Simulation summary

Formula & System & Functional & Remark & ¹⁷O QCC (C_Q) [MHz] \\
\hline
low-density amorphous InGaZnO$_4$ (5.53 g/cm³) & O atom (bonded to 2 In and 1 Zn; 2.99 Å from the defect) at an O vacancy holding two H (charge 0; as two H on metals; the missing O was bonded to 1 In and 2 Ga; nearest metals Ga at 1.6 Å, In at 2.2 Å, Ga at 2.5 Å, Zn at 2.9 Å and Ga at 3.6 Å) & LAK on r²SCAN geometries & such values missed their lab check; a learned potential made the glass & 5.52 \\